At the PBEsol level, LiIr in P-6m2, hexagonal (remark: not checked against measurements) shows a squared Drude plasma energy (along a) of 75.5 eV² and a squared Drude plasma energy (along c) of 0.267 eV².
At the r2SCAN level, wurtzite GaN with Y on 8.33% of the cation sites ((0001) film at +3% biaxial strain, one quasi-random Ga44Y4N48 cell, single domain) (remark: the same calculation in r2SCAN+rVV10 missed its lab check) shows a piezoelectric constant d33,f of a clamped film (along its normal) of 5.12 pm/V.